| formula | space group | case | method | remark | result |
|---|---|---|---|---|---|
| rhombohedral Al3CuNbTi | R3m | - | LDA | - | energy of formation -0.41 eV/atom |
| trigonal ordered Hf0.2Zr0.8Se2 | P-3m1 | - | rVV10 | without LO-TO splitting | top optical phonon 248 cm-1 |
| monoclinic PtNb2Ta2 | Cm | - | r²SCAN | - | density 14.30 g/cm³; mean distance to the nearest neighbour 2.755 Å; lattice constant a 13.33 Å; lattice constant b 4.678 Å; lattice constant c 2.787 Å; β of the conventional cell 96.89 ° |
| tetragonal Li2KRbSe2 | P4mm | - | TM | doubtful: the cell isn't fully relaxed | energy of formation -1.26 eV/atom |
| tetragonal NiRhNb | I4mm | - | PET-OMat-S (machine-learned potential) | without LO-TO splitting | top optical phonon 216 cm-1 |
| tetragonal AgZnTa | P4/nmm | - | r2SCAN-L | - | density of states within about 0.2 eV of the Fermi level 0.572 states/eV per atom |
| CrGe | P213 | +1.5% biaxial strain in the (001) plane, other dimensions held | GGA-PBEsol | - | net moment 0.42 μB/atom |
| orthorhombic TiSiC2 | Pmn21 | - | PET-OMAD-S (machine-learned potential) | - | shear modulus (Hill average) 50.68 GPa; Young's modulus (Hill average) 138.4 GPa; Poisson's ratio (Hill average) 0.365; longitudinal speed of sound in a polycrystal 8.170 km/s; transverse speed of sound in a polycrystal 3.765 km/s; elastic Debye temperature 557.8 K |
| rhombohedral Mo3Zr3N4 | R32 | - | SG4 | - | volume 12.4 Å³/atom |
| AlB4P4Sb | I-4 | - | HISS | - | computed band gap 2.07 eV |
| Co4SnSi7 | P-43m | - | LDA | - | longitudinal speed of sound in a polycrystal 6.872 km/s; transverse speed of sound in a polycrystal 3.341 km/s; elastic Debye temperature 474.2 K |
| trigonal MoCl6 | P-31m | external pressure of 2 GPa | LDA (VWN) | - | computed smallest direct gap 0.890 eV |
| BaPdZnAl | R3m | - | HSE06 | - | lowest optical phonon at the zone centre (negative if imaginary) 51.20 cm⁻¹ |
| rhombohedral TaSrN2 | R-3m | at the lattice parameters of CaTaN2 | HSEsol+SOC | - | density of states within about 0.2 eV of the Fermi level 0.260 states/eV per atom; mean Fermi velocity 7.101 10⁵ m/s |
| NbRh2Al3 | P4/mmm | - | r²SCAN | - | density of states within about 0.4 eV of the Fermi level 0.354 states/eV per atom; highest zone-centre vibration of the computed cell 402.8 cm⁻¹ |
| hexagonal PdZrGe | P63mc | - | GGA-PBEsol | without LO-TO splitting | top optical phonon 234 cm-1 |